| crystal | case | theory | remark | lg(r/s⁻¹) per free surface site, gas → TS, 1 Torr, 800 °C | lg(r/s⁻¹) per free surface site, gas → TS, 1 Torr, 1000 °C | log10 of the rate constant in s⁻¹ from the adsorbed state at 400 °C | log10 of the rate constant in s⁻¹ from the adsorbed state at 600 °C | log10 of the rate constant in s⁻¹ from the adsorbed state at 800 °C | log10 of the rate constant in s⁻¹ from the adsorbed state at 1000 °C |
|---|---|---|---|---|---|---|---|---|---|
| otherwise Cl-passivated Si(001)-2×1 surface | reaction PH3(g) → PH2* + H* (dissociative adsorption) at the two atoms of one dimer (bare Si and bare Si), 2.36 nm² surface cell | transition-state theory on HSE06-D3(BJ)//r2SCAN+rVV10 with a CCSD(T) cluster correction | r2SCAN+rVV10 missed its lab check on barriers | 4.6 | 4.3 | 6.4 | 7.8 | 8.7 | 9.4 |